Calculated properties

Within LAK, Cd4HgSeTe4 [I-4] (remark: doubtful: it includes the strain energy of another functional's geometry) is found to have a formation enthalpy of -0.5 eV/atom. Within HSE06, Hf2Pd3In [#164] (remark: doubtful: it includes the strain energy of another functional's geometry) is found to have a formation enthalpy of -0.8 eV/atom.